With r2SCAN ΔSCF on r2SCAN+rVV10 geometries, we obtain for a Si atom (in C3H9Si; bonded to 3 C, and to O of the surface) of the adsorbed product of the step O-H* + SiMe3Cl → O-SiMe3* + HCl on α-cristobalite SiO2(101) surface with 4.9 single silanol groups per nm² (coverage 0.61 per nm²) (remark: not checked against measurements; the product may have lower forms) a Si 2p3/2 core-electron binding energy shift (ΔCEBE) from the Si site with 3 C and one Cl as bonded neighbours in an isolated SiMe3Cl molecule of -0.49 eV, an initial-state part of the Si 2p3/2 shift (relative to Si bonded to 3 C and Cl in gaseous SiMe3Cl) of -0.01 eV and a final-state (screening) part of the Si 2p3/2 shift (relative to Si bonded to 3 C and Cl in gaseous SiMe3Cl) of -0.48 eV.

With ωB97M-V//r2SCAN+rVV10, we obtain for the reaction Si-H* + Hf(MeCp)2Me(OMe) → Si-OMe* + HfH(MeCp)2Me (Hf(MeCp)2Me(OMe) = methoxo(methyl)bis(methylcyclopentadienyl)hafnium) on Si(100)-(2×1) with H-Si-Si-H surface dimers (one H per dimer atom) (1.18 nm² cell) (remark: not checked against measurements) an overall reaction energy, separated reactants to separated products of 0.59 eV.

With HSE, we obtain for Sn_Ga-F_i in monoclinic indium gallium zinc oxide (P2/m, No. 10) (with its cations ordered, in its lowest form at each charge) (remark: the supercell may bias an open shell's anisotropy; not checked against measurements) a change in defect formation energy at -1.5% volumetric strain under hydrostatic deformation, charge state +1, Fermi level at the VBM of 314 meV, a change in defect formation energy at +1.5% volumetric strain under hydrostatic deformation, charge state +1, Fermi level at the VBM of -308 meV, a formation energy at -2% (001) biaxial strain relative to the unstrained crystal, charge state +1, Fermi level at the valence band maximum of 336 meV, a formation energy at +2% (001) biaxial strain relative to the unstrained crystal, charge state +1, Fermi level at the valence band maximum of -270 meV, a formation energy change ΔE_form at the VBM for defect charge +1 (uniaxial stress ∥ [100], -1% strain) of 57 meV and a formation energy change ΔE_form at the VBM for defect charge +1 (uniaxial stress ∥ [100], +1% strain) of -54 meV.

With r2SCAN ΔSCF on r2SCAN+rVV10 geometries, we obtain for a C atom (bonded to 3 C and Ru; one of 2 alike) of intact adsorbed tricarbonyl(2,3-dimethylbutadiene)ruthenium on Ru(0001), with a quarter layer of O in hcp hollows (2×2) (coverage 0.99 per nm²) (remark: not checked against measurements; at best metastable, as a reacted form is lower) a core-level C 1s binding-energy shift (relative to C bonded to 3 C and Ru in gaseous Ru(dmbd)(CO)3, after adding the adsorbate-free surface's work function) of -0.99 eV, an initial-state part of the C 1s shift (relative to C bonded to 3 C and Ru in gaseous Ru(dmbd)(CO)3, after adding the adsorbate-free surface's work function) of 0.90 eV and a final-state (screening) part of the C 1s shift (relative to C bonded to 3 C and Ru in gaseous Ru(dmbd)(CO)3, after adding the adsorbate-free surface's work function) of -1.89 eV.

Calculations on the surface reaction BBB_ads → B2_ads + B_ads on single-crystal Mo(110) with r2SCAN+rVV10//rev-vdW-DF2 (remark: not checked against measurements) yield a reaction energy with each species adsorbed separately of 0.67 eV.

Calculations on the transition state of the gas-phase oxidative addition RhCp + CH3CH2I → Rh(C2H5)CpI (triplet path) with ωB97X-D3(BJ) yield a breaking C–I bond length of 2.29 angstrom, an order of the breaking carbon-iodine bond from Mayer analysis of 0.80, an interatomic distance R(Rh-C) of the incipient bond of 2.38 angstrom, a MBO(Rh···C) for the bond being formed of 0.28, an interatomic distance R(Rh-I) of the incipient bond of 2.61 angstrom and a MBO(Rh···I) for the bond being formed of 0.55.

Calculations on a Cl atom (bonded to Cl; accepting an H bond from O) of intact adsorbed Cl2 on OH-terminated m-HfO2(-111) (terminal OH: 2.3 nm⁻², bridging OH: 2.3 nm⁻²) (coverage 0.76 per nm²) with HSE06 ΔSCF on r2SCAN+rVV10 geometries (remark: not checked against measurements; less sure, as electrons probably drifted into a level that the hole pulls down) yield a ΔBE(Cl 2p3/2) vs. Cl bonded to Cl in Cl2(g) of -3.14 eV.

With transition-state theory on rev-vdW-DF2//r2SCAN+rVV10, we obtain for the reaction O-H* + Ru(PhEt)(Et-chd) → O-Ru(PhEt)(Et-chd·H)* (Ru(PhEt)(Et-chd) = (1-ethyl-1,4-cyclohexadiene)(ethylbenzene)ruthenium) on amorphous Al2O3 with 7.2 OH per nm² (1.11 nm² cell, gas at 10 Pa) (remark: this method missed its lab check on sticking probabilities; a lower path may exist; crowded by its periodic images; one patch of a glass that a learned potential made; the product can fall back, so it assumes a further step that takes 1 s; the slab has a lower form) a lg(r_net / s⁻¹) per site, competing pathways excluded, T = 150 °C of -15.8, a lg(r_net / s⁻¹) per site, competing pathways excluded, T = 250 °C of -15.9, a lg(r_net / s⁻¹) per site, competing pathways excluded, T = 350 °C of -16.0 and a lg(r_net / s⁻¹) per site, competing pathways excluded, T = 450 °C of -16.0.

With RPBE//rev-vdW-DF2, we obtain for RhO(EtCp) adsorbed on Rh(211) (remark: the same calculation in rev-vdW-DF2 missed its lab check; a bond is so stretched that an adsorbate may be little more than its pieces) a formation energy ΔEf with respect to solid rhodium and gaseous CH4, H2O and H2 of 7.63 eV.

With ωB97M-V//ωB97X-D3(BJ), we obtain for the gas-phase dissociation InFBr2⁺ → InFBr⁺ + Br (remark: not checked against measurements) a 0 K dissociation energy of 0.77 eV.